DFT results

| compound | case | functional | remark | result |
|---|---|---|---|---|
| isolated neutral Ga–Hg diatomic system | lowest electronic state found, relative to the separated-atom limit | scalar-relativistic CCSD(T) | not checked against measurements | interaction potential at an internuclear distance of 2.4 Å 0.137 eV; interaction potential at an internuclear distance of 2.6 Å -0.099 eV |
| tetragonal ZrO₂:Si,Ti (P42/nmc, 6.25% Si and 6.25% Ti relative to all cations) | zero stress, one Zr₂₈Si₂Ti₂O₆₄ special quasirandom structure (SQS) | r²SCAN+rVV10 | the tetragonal cell is distorted, and is tetragonal only on average | V/N_cation 33.27 Å3 |
| gaseous Rh(cod)Cp | cod: 1,5-cyclooctadiene | PBE0-D3(BJ) | - | μ 0.10 D; highest occupied molecular orbital energy -5.48 eV; calculated ε_LUMO − ε_HOMO 5.19 eV; E_ZPE 702.2 kJ/mol; standard-state entropy at 298 K 459 J/(mol K) |
| CCHCHC/W(110) | - | optB88-vdW//rev-vdW-DF2 | the same calculation in rev-vdW-DF2 missed its lab check | formation energy w.r.t. CH₄(g) + H₂(g) 2.72 eV |
| elementary step CH₃OH* + * → CH₂OH* + H* on Rh(111) | - | rev-vdW-DF2 | not checked against measurements | reaction energy E_rxn, non-interacting separate adsorbates -0.13 eV |
| clean (100) surface of TiN | reaction SiMe2(NMe2)2 → SiMe2(NMe2)* + NMe2* (SiMe2(NMe2)2 = bis(dimethylamino)dimethylsilane), 1.16 nm² surface unit cell, gas-phase pressure of 10 Pa | transition-state theory on rev-vdW-DF2//r²SCAN+rVV10 | this method missed its lab check on sticking probabilities | Arrhenius activation energy E_a with the adsorbed state as initial state, T = 250 °C 0.96 eV; log10 of the first-order rate constant for reaction of the adsorbed species, in s⁻¹, at 250 °C 1.8; decadic logarithm of the reverse reaction rate constant, k in s⁻¹, at 250 °C 0.2; log10 of the forward turnover frequency in s⁻¹ at 250 °C, neglecting the reverse reaction -4.2 |
| native molybdenum oxide, modeled as amorphous MoO₃ with 4.1 OH groups per nm², compared with amorphous SiO₂ with 4.1 OH groups per nm² | initial uptake of bis(cyclopentadienyl)dimethylhafnium with no inhibitor, P_prec = 10 Pa | transition-state theory on HSE06-D3(BJ)//r²SCAN+rVV10 (no better than guessing on published processes) | r2SCAN+rVV10 missed its lab check on sticking probabilities; first steps on ideal surfaces, not a film's selectivity; one patch of a glass that a learned potential made; the slab has a lower form; this approach missed its lab check on selectivity; uptake on oxidised Mo may be too high | log₁₀ of the uptake-rate ratio of oxidized Mo to SiO₂ at 150 °C 0.0; log₁₀ of the uptake-rate ratio of oxidized Mo to SiO₂ at 250 °C 0.0; log₁₀ of the uptake-rate ratio of oxidized Mo to SiO₂ at 350 °C 0.1 |
| gas-phase reaction ScCp2(iBu) → ScCp2 + iBu | - | a collision-limit estimate on CCSD(T)//PBE0-D3(BJ) | not checked against measurements | upper-limit estimate of log10(k_∞ / s⁻¹) at T = 200 °C -7.9; upper-limit estimate of log10(k_∞ / s⁻¹) at T = 300 °C -2.8; upper-limit estimate of log10(k_∞ / s⁻¹) at T = 400 °C 0.7 |
| gas-phase ion-pair formation e⁻ + AsMe2(NHMe) → AsMe(NHMe)⁺ + CH3⁻ + e⁻ | - | ωB97M-V//ωB97X-D3(BJ) | not checked against measurements | 0 K thermochemical limit for the reaction 9.09 eV |
| gaseous CClBr3 | name: tribromochloromethane | binary-encounter-Bethe (BEB) theory on Hartree-Fock orbitals with an ωB97M-V threshold | not checked against measurements | total EI cross section (12 eV) 0.394 Å²; total EI cross section (15 eV) 2.66 Å²; total EI cross section (20 eV) 6.58 Å²; total EI cross section (30 eV) 11.6 Å²; total EI cross section (50 eV) 15.4 Å²; total EI cross section (70 eV) 15.9 Å² |
| reaction Ru(dmpd)2(g) + 14 O2(g) → Ru(s) + 14 CO2(g) + 11 H2(g) | dmpd: 2,4-dimethylpentadienyl | r²SCAN+rVV10//rev-vdW-DF2 | this method missed its lab check, putting depositions too far uphill | ZPE-uncorrected reaction energy (electronic energies only) -52.63 eV; Gibbs reaction energy at 200 °C, all gases at 1 bar each -59.79 eV; Gibbs reaction energy at 300 °C, all gases at 1 bar each -60.95 eV; Gibbs reaction energy at 400 °C, all gases at 1 bar each -62.13 eV |
| clean Cu(111) | reaction Hf(NMe2)4 → C8H23HfN4* + H* (by C-H scission; Hf(NMe2)4 = tetrakis(dimethylamido)hafnium) at a full inhibitor layer of 1,2,4-triazole (bound by triazole → C2H2N3* + ½ H2; 5.4 per nm²), 1.48 nm² surface unit cell | r²SCAN+rVV10 | the inhibitors move aside, over an unknown barrier | interatomic distance between the reacting carbon and hydrogen atoms at the transition state 1.61 Å; interatomic distance between the reacting hydrogen and copper atoms at the transition state 1.71 Å; interatomic distance between the reacting carbon and copper atoms at the transition state 3.26 Å |
| bare amorphous InGaZnO4 | surface Zn atom (bonded to 3 O, and to N of the adsorbate; 1.5 Å below the adsorbate-free surface's top heavy atom) beside intact adsorbed Zr(NMe2)4, coverage 0.86 per nm² | PBEsol ΔSCF on r²SCAN+rVV10 geometries | its lab check passed, but had no case like this; one small patch, and a learned potential made the glass; partly dissociated, with a bond stretched by over 18% | Zn 2p3/2 core-level shift with respect to the substrate line 0.28 eV |
| the reaction SiH3Br* → SiH3* + Br* on Mo(111) | - | rev-vdW-DF2 | not checked against measurements | reaction energy E_rxn, non-interacting separate adsorbates -2.17 eV |
| three-pulse thermal ALD process for RuAl with Ru₃(CO)₁₂ first, Al(CH₃)₂Cl second and H₂ third on Al-terminated RuAl(100) | doses: 10 Pa for 2 s then 100 Pa for 10 s then 100 Pa for 10 s, with 5 s purges | a mean-field microkinetic model on r²SCAN+rVV10//rev-vdW-DF2 (worse than guessing on published processes) | this model missed its lab check; growth from the precursor alone may be false; the model has no sink for the precursor's carbon, so any that stays limits growth; no growth of RuAl, with solid Al2O3 favoured; that may be false, as this functional puts deposition too far uphill; the co-reactant alone keeps depositing its own metal; not yet steady | net Al GPC at 300 °C 0.00 atoms/nm²; net Ru GPC at 300 °C 0.00 atoms/nm² |
| ZnO (zinc oxide) | nitrogen substituting for oxygen, μ_tot(q = 0) = 1 μB, μ_tot(q = -1) = 0 μB | DD-r²SCAN + one-dimensional multiphonon theory with HSE06 coupling | this level is far from its measurements; from an extrapolated curve; other routes probably dominate; near or past the s-wave limit, so it only shows fast capture; depends on where the coupling is taken; such values missed their lab check badly, and real capture can be far faster | σ_p (direct multiphonon, 300 K, q = -1) 3.7e-19 cm² |